At the hybrid DFT (HSE06) level, tetragonal NiAg$_{4}$ (space group I4/m, no. 87) shows an incompressibility of 103 GPa.
According to DFT (LDA), tetragonal HfCo$_{2}$Cu (space group P4/mmm, no. 123) has an incompressibility of 215 GPa.
At the DFT (r2SCAN) level, rhombohedral Ca$_{2}$SbI (space group R-3m, no. 166) shows an incompressibility of 27 GPa.
According to PET-MAD-S 1.6 (machine-learned potential), tetragonal NaInTe$_{2}$ (space group P-4m2, no. 115) has an incompressibility of 25 GPa.